DFT results

When zinc-site iron (FeZn) in Ag2ZnI4 (silver tetraiodozincate) [#31] (substitution level 1/4) is calculated with PBEsol+U, the total spin moment m_s of the cell is 3.999 Bohr magnetons and the max. atomic spin moment m_s is 3.690 Bohr magnetons.
When lutetium-site calcium (Ca_Lu) in scheelite-type lutetium orthovanadate (substitution level 1/4) is calculated with DFT (r2SCAN), the total spin moment m_s of the cell is 1 Bohr magnetons and the max. atomic spin moment m_s is 0.114 Bohr magnetons.
When cadmium-site bismuth (BiCd) in CdCuAgSiSe4 [#82] (substitution level 1/4) is calculated with hybrid DFT (HSE06) (remark: doubtful), the total spin moment m_s of the cell is 0.250 Bohr magnetons and the max. atomic spin moment m_s is 0.080 Bohr magnetons.
We ran EV93 on In substituting for Mn in Sr2MnS2F2 [P-4m2] (1 in 4) and found that its total spin moment m_s of the cell is 4.011 Bohr magnetons and its max. atomic spin moment m_s is 4.190 Bohr magnetons.
We ran MS-B86bl on tantalum-site rhenium (ReTa) in wolframite indium tantalate (substitution level 1/4) and found that its total spin moment m_s of the cell is 2 Bohr magnetons and its max. atomic spin moment m_s is 1.526 Bohr magnetons.
When zinc-site chromium (CrZn) (site 1 of 2) in 4H-zinc sulphide (substitution level 1/16) is calculated with DFT (PBEsol), the total spin moment m_s of the cell is 4 Bohr magnetons and the max. atomic spin moment m_s is 3.270 Bohr magnetons.
When a neutral vacant zinc site (VZn) (site 2 of 3) in ordered Mg0.25Zn0.75S0.75Te0.25 [#6] (supercell of 32 atoms) is calculated with DD-r²SCANH (remark: doubtful), the total spin moment m_s of the cell is 0.500 Bohr magnetons and the max. atomic spin moment m_s is 0.122 Bohr magnetons.
When a neutral H vacancy in HCrO2 [Cc] (32-atom cell) is calculated with MS-PBEl, the total spin moment m_s of the cell is 1 Bohr magnetons and the max. atomic spin moment m_s is 2.821 Bohr magnetons.
We ran DFT (r2SCAN) on oxygen-site arsenic (AsO) (2-fold site) in Cr5Ba5O14 [#164] (substitution level 1/14) (remark: not the ground state) and found that its total spin moment m_s of the cell is 11 Bohr magnetons and its max. atomic spin moment m_s is 2.512 Bohr magnetons.
We ran DFT (r2SCAN) on molybdenum-site niobium (NbMo) in Mo2BaK2O8 [#166] (substitution level 1/4) and found that its total spin moment m_s of the cell is 1 Bohr magnetons and its max. atomic spin moment m_s is 0.270 Bohr magnetons.
We ran DFT (r2SCAN) on Au substituting for Pd in Rb2PdH4 [P42/mnm] (1 in 8) and found that its total spin moment m_s of the cell is 1 Bohr magnetons and its max. atomic spin moment m_s is 0.029 Bohr magnetons.
When manganese-site gold (AuMn) in H2MnP2O7 [#15] (substitution level 1/4) is calculated with DFT (PBEsol), the total spin moment m_s of the cell is 14 Bohr magnetons and the max. atomic spin moment m_s is 4.118 Bohr magnetons.
When a neutral vacant nitrogen site (VN) (site 2 of 6) in Al4Ga3BN8 [#8] (supercell of 48 atoms) is calculated with DFT (PBEsol), the total spin moment m_s of the cell is 1 Bohr magnetons and the max. atomic spin moment m_s is 0.067 Bohr magnetons.
We ran r²SCAN+rVV10 on indium-site tin (SnIn) (site 2 of 6) in ordered In0.75Al0.25P0.875Sb0.125 [#160] (substitution level 1/18) (remark: doubtful) and found that its total spin moment m_s of the cell is 0.355 Bohr magnetons and its max. atomic spin moment m_s is 0.049 Bohr magnetons.
When a neutral phosphorus-on-niobium antisite defect (PNb) (site 1 of 4) in ordered NbAs0.5P0.5 [#1] (supercell of 24 atoms) is calculated with hybrid DFT (HSE06) (remark: doubtful), the total spin moment m_s of the cell is 0.500 Bohr magnetons and the max. atomic spin moment m_s is 0.271 Bohr magnetons.
When a neutral scandium-on-thallium antisite defect (ScTl) in TlScNa2Cl6 [#146] (supercell of 40 atoms) is calculated with DFT (LDA), the total spin moment m_s of the cell is 2 Bohr magnetons and the max. atomic spin moment m_s is 0.719 Bohr magnetons.
When a neutral Mg-on-Si antisite in a sheet of MgSnSi2O6 (30-atom cell) is calculated with SCAN+rVV10, the total spin moment m_s of the cell is 2 Bohr magnetons and the max. atomic spin moment m_s is 0.184 Bohr magnetons.
We ran DFT (r2SCAN) on titanium-site platinum (PtTi) in L21 AlCo2Ti (substitution level 1/8) (remark: doubtful: two programs disagree under PBEsol) and found that its total spin moment m_s of the cell is 9.999 Bohr magnetons.
We ran DFT (PBEsol) on bismuth-site antimony (SbBi) in BiFeO3 (BFO) [#148] (substitution level 1/8) and found that its total spin moment m_s of the cell is 0.000 Bohr magnetons and its max. atomic spin moment m_s is 3.676 Bohr magnetons.
We ran DFT (r2SCAN) on bismuth-site titanium (TiBi) in CrBiS3 [#2] (substitution level 1/6) and found that its total spin moment m_s of the cell is 19 Bohr magnetons and its max. atomic spin moment m_s is 2.998 Bohr magnetons.
We ran r²SCAN+rVV10 on a neutral hafnium-on-barium antisite defect (HfBa) (6-fold site) in HfBa2S4 [#11] (supercell of 28 atoms) and found that its total spin moment m_s of the cell is 2 Bohr magnetons and its max. atomic spin moment m_s is 0.699 Bohr magnetons.
We ran vdW-DF-cx on oxygen-site hydrogen (HO) (site 3 of 3) in β-lutetium pyrosilicate (substitution level 1/28) and found that its total spin moment m_s of the cell is 1 Bohr magnetons and its max. atomic spin moment m_s is 0.334 Bohr magnetons.
We ran DFT (r2SCAN) on a neutral Cu vacancy in H4CuBO4Cl [P4/n] (44-atom cell) and found that its total spin moment m_s of the cell is 5 Bohr magnetons and its max. atomic spin moment m_s is 0.995 Bohr magnetons.
When Cr substituting for Sn (site 2 of 3) in Sn3GeS3Se5 [P3m1] (1 in 12) is calculated with r²SCAN+rVV10, the total spin moment m_s of the cell is 2.043 Bohr magnetons and the max. atomic spin moment m_s is 2.891 Bohr magnetons.